| crystal | case | theory | remark | core-level F 1s binding-energy shift (relative to F bonded to C in gaseous C4F6, a weighted mean over 6 such atoms) [eV] |
|---|---|---|---|---|
| bare monoclinic HfO2(001) | F atom (in C4F4; bonded to C; F-C 1.34 Å; one of 2 alike) of reacted hexafluorobutadiene (split into C4F4 (on Hf and O) and 2 × F (on Hf)), coverage 0.95 per nm² | PBEsol ΔSCF on r2SCAN+rVV10 geometries | not checked against measurements; the surface is metastable, as it has a lower form; other products may be lower | -1.55 |